First-principles data

compound & case & functional & remark & result \\
\hline
α-cristobalite SiO2(101) with 4.9 single silanols per nm² & etch step (*O)3SiF + H2O(g) → (*O)2SiF(OH) + *OH (H2O breaking the Si-O back bond; biaxially strained by +2%), 1.70 nm² cell & transition-state theory on RPBE//r2SCAN+rVV10 & r2SCAN+rVV10 missed its lab check on barriers; a higher saddle may lie on the way & log10 of the forward rate per vacant site (s⁻¹) from the gas at a reactant partial pressure of 1 Torr and 25 °C -22.5; log10 of the forward rate per vacant site (s⁻¹) from the gas at a reactant partial pressure of 1 Torr and 250 °C -12.0; log10 of the forward rate per vacant site (s⁻¹) from the gas at a reactant partial pressure of 1 Torr and 600 °C -6.2; base-10 logarithm of the first-order rate constant in s⁻¹ for reaction of the adsorbed reactant at 25 °C -16.6; base-10 logarithm of the first-order rate constant in s⁻¹ for reaction of the adsorbed reactant at 250 °C -4.1; base-10 logarithm of the first-order rate constant in s⁻¹ for reaction of the adsorbed reactant at 600 °C 2.5 \\
β-Si3N4(0001) with 6.0 F and 6.0 NH per nm² & etch step (*N)2(*NH)SiF + CF4(g) → (*N)2SiF2 + *NH(CF3) (CF4 breaking the Si-N back bond (to *NH)), 1.50 nm² cell & transition-state theory on HSE06-D3(BJ)//r2SCAN+rVV10 & r2SCAN+rVV10 missed its lab check on barriers; a structure isn't fully relaxed & log10 of the forward rate per vacant site (s⁻¹) from the gas at a reactant partial pressure of 1 Torr and 25 °C -80.1; log10 of the forward rate per vacant site (s⁻¹) from the gas at a reactant partial pressure of 1 Torr and 250 °C -45.0; log10 of the forward rate per vacant site (s⁻¹) from the gas at a reactant partial pressure of 1 Torr and 600 °C -26.2; base-10 logarithm of the first-order rate constant in s⁻¹ for reaction of the adsorbed reactant at 25 °C -72.2; base-10 logarithm of the first-order rate constant in s⁻¹ for reaction of the adsorbed reactant at 250 °C -36.4 \\
hydrogen-covered germanium (111) surface & reaction GeCl2(g) + H* → GeHCl2* (insertion in a surface bond) at a surface Ge atom, slab model with a 1.25 nm² lateral cell & transition-state theory on HSE06-D3(BJ)//r2SCAN+rVV10 with a CCSD(T) cluster correction & not checked against measurements & log10 of the rate in s⁻¹ per unoccupied site for gas-phase reactant at 1 Torr crossing the barrier at 300 °C -4.5; log10 of the rate in s⁻¹ per unoccupied site for gas-phase reactant at 1 Torr crossing the barrier at 400 °C -3.6; log10 of the rate in s⁻¹ per unoccupied site for gas-phase reactant at 1 Torr crossing the barrier at 500 °C -3.0; log₁₀ of the first-order rate constant for reaction from the adsorbed state, in s⁻¹, at 300 °C 2.7; log₁₀ of the first-order rate constant for reaction from the adsorbed state, in s⁻¹, at 400 °C 4.1; log₁₀ of the first-order rate constant for reaction from the adsorbed state, in s⁻¹, at 500 °C 5.2 \\
otherwise clean AlN(10$\bar{1}$0) surface & reaction NH3(g) + C2H5* → NH2* + C2H6(g) (exchange with a surface group; the molecule's H atom bonds to the surface group's C atom, and the rest of the molecule stays on the surface) at a surface Al atom, next to one H-capped N atom, supercell area 1.23 nm² & transition-state theory on RPBE//r2SCAN+rVV10 & not checked against measurements & log10 of the gas-surface reaction rate per available site (s⁻¹) at a reactant partial pressure of 1 Torr and 1100 °C 2.2; log10 of the gas-surface reaction rate per available site (s⁻¹) at a reactant partial pressure of 1 Torr and 1350 °C 2.3; log10 of the gas-surface reaction rate per available site (s⁻¹) at a reactant partial pressure of 1 Torr and 1600 °C 2.5; log10 of the first-order rate constant in s⁻¹ for barrier crossing from the adsorbed state at 1100 °C 8.0; log10 of the first-order rate constant in s⁻¹ for barrier crossing from the adsorbed state at 1350 °C 8.8; log10 of the first-order rate constant in s⁻¹ for barrier crossing from the adsorbed state at 1600 °C 9.4 \\
(110)-oriented silicon in which every top surface atom carries one H atom & etch step (*Si)(*SiH)2Si• + C2F6(g) → (*Si)(*SiH)2SiF + CF3(CF2)(g) (the dangling bond taking F from C2F6), simulation box with 1.25 nm² in-plane area & transition-state theory on RPBE//r2SCAN+rVV10 & r2SCAN+rVV10 missed its lab check on barriers; semilocal DFT tends to lower or remove radicals' barriers & log10 of the forward rate per vacant site (s⁻¹) from the gas at a reactant partial pressure of 1 Torr and 25 °C -17.0; log10 of the forward rate per vacant site (s⁻¹) from the gas at a reactant partial pressure of 1 Torr and 250 °C -8.7; log10 of the forward rate per vacant site (s⁻¹) from the gas at a reactant partial pressure of 1 Torr and 600 °C -4.0 \\
hydroxylated anatase TiO2(001), with 4.7 terminal OH per nm² & reaction OH* + MeOH → OMe* + H2O (surface group's replacement), 1.28 nm² cell & transition-state theory on r2SCAN+rVV10 & not checked against measurements; the products lie above the transition state & log10 of the rate in s⁻¹ per unoccupied site for gas-phase reactant at 1 Torr crossing the barrier at 400 °C 4.6; log₁₀ of the first-order rate constant for reaction from the adsorbed state, in s⁻¹, at 100 °C 8.3; log₁₀ of the first-order rate constant for reaction from the adsorbed state, in s⁻¹, at 200 °C 9.3; log₁₀ of the first-order rate constant for reaction from the adsorbed state, in s⁻¹, at 300 °C 9.9; log₁₀ of the first-order rate constant for reaction from the adsorbed state, in s⁻¹, at 400 °C 10.4 \\
otherwise hydrogen-passivated GaN(0001) with an in-plane strain of −1.5% & reaction NH3(g) + CH3* → NH2* + CH4(g) (exchange with a surface group; the molecule's H atom bonds to the surface group's C atom, and the rest of the molecule stays on the surface) at a surface Ga atom, 3/4 ML H, with an H-terminated Ga neighbour, 1.02 nm² supercell & transition-state theory on r2SCAN+rVV10 & not checked against measurements & log10 of the rate in s⁻¹ per unoccupied site for gas-phase reactant at 1 Torr crossing the barrier at 700 °C 4.2; log10 of the rate in s⁻¹ per unoccupied site for gas-phase reactant at 1 Torr crossing the barrier at 900 °C 3.9; log10 of the rate in s⁻¹ per unoccupied site for gas-phase reactant at 1 Torr crossing the barrier at 1100 °C 3.7; log₁₀ of the first-order rate constant for reaction from the adsorbed state, in s⁻¹, at 700 °C 5.9; log₁₀ of the first-order rate constant for reaction from the adsorbed state, in s⁻¹, at 900 °C 7.2; log₁₀ of the first-order rate constant for reaction from the adsorbed state, in s⁻¹, at 1100 °C 8.0 \\
(0001) LaF$_{3}$ & ligand transfer F* + B(OCH3)3 → OCH3* + BF(OCH3)2, which hands OCH3 to a top La atom (originally bonded to 9 F), periodic surface cell, 1.33 nm² in area & transition-state theory on r2SCAN+rVV10 & this method missed its lab check on barriers; a higher saddle may lie on the way; a lower path may exist; the products lie above the transition state; the saddle covers only a later part of the step & base-10 logarithm of the forward rate per unoccupied site in s⁻¹, from the gas at 1 Torr, 150 °C -1.5; base-10 logarithm of the forward rate per unoccupied site in s⁻¹, from the gas at 1 Torr, 250 °C -1.4; base-10 logarithm of the forward rate per unoccupied site in s⁻¹, from the gas at 1 Torr, 350 °C -1.3; log10 of the first-order rate constant in s⁻¹ for reaction of the adsorbed reactant at 150 °C -1.4; log10 of the first-order rate constant in s⁻¹ for reaction of the adsorbed reactant at 250 °C 1.4; log10 of the first-order rate constant in s⁻¹ for reaction of the adsorbed reactant at 350 °C 3.3 \\
adsorbate-free GaSb(110) & reaction GeH4(g) → GeH3* + H* (dissociative adsorption; GeH3 goes to the Ga atom and H to the Sb atom) at two bonded surface atoms (bare Ga and bare Sb), slab model with a 1.58 nm² lateral cell & transition-state theory on rev-vdW-DF2//r2SCAN+rVV10 & r2SCAN+rVV10 missed its lab check on barriers & log10 of the rate in s⁻¹ per unoccupied site for gas-phase reactant at 1 Torr crossing the barrier at 400 °C -1.8; log10 of the rate in s⁻¹ per unoccupied site for gas-phase reactant at 1 Torr crossing the barrier at 550 °C -0.8; log10 of the rate in s⁻¹ per unoccupied site for gas-phase reactant at 1 Torr crossing the barrier at 700 °C 0.0; log₁₀ of the first-order rate constant for reaction from the adsorbed state, in s⁻¹, at 400 °C 5.6; log₁₀ of the first-order rate constant for reaction from the adsorbed state, in s⁻¹, at 550 °C 6.9; log₁₀ of the first-order rate constant for reaction from the adsorbed state, in s⁻¹, at 700 °C 7.8 \\
(0001)-oriented 4H-SiC in which every outermost silicon atom carries one hydrogen atom & etch step (*C)3Si• + PF5(g) → (*C)3SiF + PF4(g) (the dangling bond taking F from PF5), simulation box with 0.98 nm² in-plane area & transition-state theory on RPBE//r2SCAN+rVV10 & r2SCAN+rVV10 missed its lab check on barriers; on the hexagonally stacked one of this polytype's two terraces; semilocal DFT tends to lower or remove radicals' barriers & log10 of the forward rate per vacant site (s⁻¹) from the gas at a reactant partial pressure of 1 Torr and 25 °C -10.0; log10 of the forward rate per vacant site (s⁻¹) from the gas at a reactant partial pressure of 1 Torr and 250 °C -4.6; log10 of the forward rate per vacant site (s⁻¹) from the gas at a reactant partial pressure of 1 Torr and 600 °C -1.4 \\
β-ZrF4(100) with one added ZrF4 unit & ligand transfer F* + NbCl5 → Cl* + NbFCl4, which hands Cl to the added Zr atom (originally bonded to 6 F), 1.54 nm² cell & transition-state theory on HSE06-D3(BJ)//r2SCAN+rVV10 & r2SCAN+rVV10 missed its lab check on barriers; a higher saddle may lie on the way; a lower path may exist; the products lie above the transition state & base-10 logarithm of the forward rate per unoccupied site in s⁻¹, from the gas at 1 Torr, 350 °C 4.2; log10 of the first-order rate constant in s⁻¹ for reaction of the adsorbed reactant at 150 °C 8.7; log10 of the first-order rate constant in s⁻¹ for reaction of the adsorbed reactant at 250 °C 9.5; log10 of the first-order rate constant in s⁻¹ for reaction of the adsorbed reactant at 350 °C 10.0 \\
hydroxylated rutile SnO$_{2}$(110) with 4.7 terminal and 4.7 bridging OH groups per nm² & reaction O-H* + SnH4 → O-SnH3* + H2 (first ligand exchange), slab model with a 1.29 nm² lateral cell & transition-state theory on HSE06-D3(BJ)//r2SCAN+rVV10 & r2SCAN+rVV10 missed its lab check on barriers; sensitive to the slab's thickness & log10 of the rate in s⁻¹ per unoccupied site for gas-phase reactant at 1 Torr crossing the barrier at 100 °C -7.5; log10 of the rate in s⁻¹ per unoccupied site for gas-phase reactant at 1 Torr crossing the barrier at 200 °C -5.5; log10 of the rate in s⁻¹ per unoccupied site for gas-phase reactant at 1 Torr crossing the barrier at 300 °C -4.1; log10 of the rate in s⁻¹ per unoccupied site for gas-phase reactant at 1 Torr crossing the barrier at 400 °C -3.1; log₁₀ of the first-order rate constant for reaction from the adsorbed state, in s⁻¹, at 100 °C -2.1; log₁₀ of the first-order rate constant for reaction from the adsorbed state, in s⁻¹, at 200 °C 0.9 \\
diamond(100)-(2×1), with one F on each dimer atom & etch step (*C)2(*CF)CF + HF(g) → (*C)(*CF)CF2 + *CH (HF breaking the C-C back bond), simulation box with 1.01 nm² in-plane area & transition-state theory on RPBE//r2SCAN+rVV10 & r2SCAN+rVV10 missed its lab check on barriers & log10 of the forward rate per vacant site (s⁻¹) from the gas at a reactant partial pressure of 1 Torr and 25 °C -124.9; log10 of the forward rate per vacant site (s⁻¹) from the gas at a reactant partial pressure of 1 Torr and 250 °C -70.2; log10 of the forward rate per vacant site (s⁻¹) from the gas at a reactant partial pressure of 1 Torr and 600 °C -41.1 \\
bare GaAs(111)A-(2×2) & reaction H2O(g) → OH* + H* (dissociative adsorption; OH goes to the Ga atom and H to the As atom) at two bonded surface atoms (bare Ga and bare As), slab model with a 1.66 nm² lateral cell & transition-state theory on ωB97M-V//r2SCAN+rVV10 & r2SCAN+rVV10 missed its lab check on barriers & log10 of the rate in s⁻¹ per unoccupied site for gas-phase reactant at 1 Torr crossing the barrier at 400 °C -4.0; log10 of the rate in s⁻¹ per unoccupied site for gas-phase reactant at 1 Torr crossing the barrier at 550 °C -2.7; log10 of the rate in s⁻¹ per unoccupied site for gas-phase reactant at 1 Torr crossing the barrier at 700 °C -1.8; log₁₀ of the first-order rate constant for reaction from the adsorbed state, in s⁻¹, at 400 °C 2.3; log₁₀ of the first-order rate constant for reaction from the adsorbed state, in s⁻¹, at 550 °C 4.1; log₁₀ of the first-order rate constant for reaction from the adsorbed state, in s⁻¹, at 700 °C 5.3 \\
amorphous Si2N2O with 1.7 NH2, 3.4 OH and 3.4 NH per nm² & etch step (*NH)2(*O)SiF + HCl(g) → (*NH)2SiClF + *OH (HCl breaking the Si-O back bond), at the Si that starts bonded to F at 1.59, O at 1.64, N at 1.69 and N at 1.71 Å, whose 1.64 Å bond breaks, 1.18 nm² cell & transition-state theory on HSE06-D3(BJ)//r2SCAN+rVV10 & r2SCAN+rVV10 missed its lab check on barriers; a higher saddle may lie on the way; its edge-sharing tetrahedra may be unusually reactive; one patch of a glass that a learned potential made; one site of one small amorphous model; the surface is metastable, as it has a lower form & log10 of the forward rate per vacant site (s⁻¹) from the gas at a reactant partial pressure of 1 Torr and 250 °C -8.7; log10 of the forward rate per vacant site (s⁻¹) from the gas at a reactant partial pressure of 1 Torr and 600 °C -4.2 \\